First-principles data

Crystal, Case, Method, Remark, Result
bare Mo(110) slab, "C atom (bonded to 3 H and C) of intact adsorbed EtCOOH, coverage 0.89 per nm²", RPBE ΔSCF on r²SCAN+rVV10 geometries, "its lab check passed, but had no case like this", "core-level C 1s binding energy (from the Fermi level, calibrated to one measured line) 284.77 eV"
bare Ru(0001) slab, "C atom (bonded to 3 H and N; one of 6 alike) of intact adsorbed ZrCp(NMe2)3, coverage 0.99 per nm²", RPBE ΔSCF on r²SCAN+rVV10 geometries, "its lab check passed, but had no case like this", "core-level C 1s binding energy (from the Fermi level, calibrated to one measured line) 285.50 eV"
amorphous SiO2 with 4.1 OH groups/nm², "C atom (in a molecule with no bond to the surface; bonded to 3 H and C; one of 3 alike) of intact adsorbed dicobalt hexacarbonyl tert-butylacetylene, coverage 0.69 per nm²", HSE06 ΔSCF on r²SCAN+rVV10 geometries, "its lab check passed, but had no case like this; one small patch, and a learned potential made the glass; the surface is metastable, as it has a lower form", "core-level C 1s binding energy (from the vacuum level of the adsorbate-free surface, calibrated to one measured line) 289.28 eV"
hydrogen-passivated Si(110) surface with one H per outermost Si atom, "C atom (in C5H9O2; bonded to 3 H and C; one of 2 alike) of reacted acetylacetone (enol) (turned into C5H9O2 (with H from the slab, on Si)), coverage 0.80 per nm²", r²SCAN ΔSCF on r²SCAN+rVV10 geometries, other products may be lower, "core-level C 1s binding energy (from the vacuum level of the adsorbate-free surface, calibrated to one measured line) 289.50 eV"
(-111)-oriented monoclinic HfO2 after surface hydroxylation (2.3 × 10¹⁴ terminal and 2.3 × 10¹⁴ bridging OH groups/cm²), "C atom (in C8H20HfN2; bonded to 3 H and C; one of 4 alike) of the adsorbed product of the step O-H* + O-Hf(NEt2)3* → (O)2Hf(NEt2)2* + HNEt2 (earlier: Hf(NEt2)4 binds at O-H and loses NEt2 as HNEt2), coverage 0.76 per nm²", PBEsol ΔSCF on r²SCAN+rVV10 geometries, "its lab check passed, but had no case like this; the product may have lower forms", "core-level C 1s binding energy (from the vacuum level of the adsorbate-free surface, calibrated to one measured line) 289.80 eV"
Ir(111) slab with a p(2×2) array of O adatoms in threefold fcc positions (¼ monolayer), "C atom (in C6H19N3Si; bonded to 3 H and N; one of 6 alike) of reacted SiH(NMe2)3 (rearranged), coverage 0.98 per nm²", r²SCAN ΔSCF on r²SCAN+rVV10 geometries, "its lab check passed, but had no case like this; other products may be lower", "core-level C 1s binding energy (from the Fermi level, calibrated to one measured line) 285.61 eV"
bare Rh(111) slab, "C atom (in CH3; bonded to 3 H, and to 3 Rh of the surface) of the adsorbed product of the step InMe3 → InMe2* + Me*, coverage 1.01 per nm²", RPBE ΔSCF on r²SCAN+rVV10 geometries, "its lab check passed, but had no case like this; the product may have lower forms", "core-level C 1s binding energy (from the Fermi level, calibrated to one measured line) 284.06 eV"
β-Si3N4(0001) with 6.0 OH and 6.0 NH per nm², "C atom (in C8H25HfN4; bonded to 3 H and N; C-N 1.48 Å; one of 2 alike) of reacted Hf(NMe2)4 (turned into C8H25HfN4 (with H from the slab, on O)), coverage 0.67 per nm²", PBEsol ΔSCF on r²SCAN+rVV10 geometries, "its lab check passed, but had no case like this; the surface is metastable, as it has a lower form; other products may be lower", "core-level C 1s binding energy (from the vacuum level of the adsorbate-free surface, calibrated to one measured line) 291.34 eV"
gaseous bis(1-dimethylamino-2-methyl-2-propoxo)tin (Sn(dmamp)2), "C atom (bonded to 3 H and C; one of 4 alike), isolated molecule", RPBE ΔSCF on r²SCAN+rVV10 geometries, -, "core-level C 1s binding energy (from the vacuum level, calibrated to one measured line) 289.67 eV; core-level C 1s binding-energy shift (relative to C bonded to 4 H in gaseous CH4) -1.17 eV"
bare Cu(111), "C atom (in C6H16NSi; bonded to 3 H and C; one of 4 alike) of reacted SiH3(NiPr2) (split into C6H16NSi (on Cu) and H (on Cu)), coverage 1.14 per nm²", RPBE ΔSCF on r²SCAN+rVV10 geometries, "its lab check passed, but had no case like this; other products may be lower; the hole is probably overscreened in this small cell; a charge-transfer final state, so the main line may lie higher", "core-level C 1s binding energy (from the Fermi level, calibrated to one measured line) 285.35 eV"
hydroxylated α-Al2O3(0001) surface with 15.3 bridging OH groups per nm², "C atom (in C13H17HfO; bonded to H, 2 C and Hf; C-C 1.41 to 1.42 Å, C-Hf 2.55 Å; one of 4 alike) of the adsorbed product of the step O-H* + Hf(MeCp)2Me(OMe) → O-Hf(MeCp)2(OMe)* + CH4, coverage 0.73 per nm²", r²SCAN ΔSCF on r²SCAN+rVV10 geometries, "its lab check passed, but had no case like this; the product may have lower forms", "core-level C 1s binding energy (from the vacuum level of the adsorbate-free surface, calibrated to one measured line) 288.14 eV"
bare Al(111) slab, "C atom (bonded to 2 C and N) of intact adsorbed aniline, coverage 0.91 per nm²", RPBE ΔSCF on r²SCAN+rVV10 geometries, "its lab check passed, but had no case like this", "core-level C 1s binding energy (from the Fermi level, calibrated to one measured line) 285.97 eV"
"amorphous Si2N2O with 1.7 NH2, 3.4 OH and 3.4 NH per nm²", "C atom (in C2H4O; bonded to 3 H and C) of reacted MeCHO (turned into C2H6NO (with NH2 from the slab, on Si)), coverage 0.85 per nm²", r²SCAN ΔSCF on r²SCAN+rVV10 geometries, "its lab check passed, but had no case like this; one small patch, and a learned potential made the glass; the surface is metastable, as it has a lower form; other products may be lower", "core-level C 1s binding energy (from the vacuum level of the adsorbate-free surface, calibrated to one measured line) 290.15 eV"
bare Co(0001) slab, "C atom (in C4H10Ga; bonded to 3 H and C; one of 2 alike) of reacted GaEt3 (split into C4H10Ga (on Co) and C2H5 (on Co)), coverage 1.19 per nm²", PBEsol ΔSCF on r²SCAN+rVV10 geometries, "its lab check passed, but had no case like this; other products may be lower", "core-level C 1s binding energy (from the Fermi level, calibrated to one measured line) 284.35 eV"
bare W(110) slab, "C atom (bonded to 3 H and C) of intact adsorbed MeCHO, coverage 0.88 per nm²", PBEsol ΔSCF on r²SCAN+rVV10 geometries, "its lab check passed, but had no case like this", "core-level C 1s binding energy (from the Fermi level, calibrated to one measured line) 284.75 eV"
"hydroxylated monoclinic ZrO2(-111), with 4.5 bridging OH per nm²", "C atom (in C7H11HfN; bonded to H, 2 C and Hf; one of 5 alike) of the adsorbed product of the step O-H* + O-Hf(C5H5)(NMe2)2* → (O)2Hf(C5H5)(NMe2)* + HNMe2 (earlier: HfCp(NMe2)3 binds at O-H and loses NMe2 as HNMe2), coverage 0.75 per nm²", PBEsol ΔSCF on r²SCAN+rVV10 geometries, "its lab check passed, but had no case like this; the product may have lower forms", "core-level C 1s binding energy (from the vacuum level of the adsorbate-free surface, calibrated to one measured line) 289.54 eV"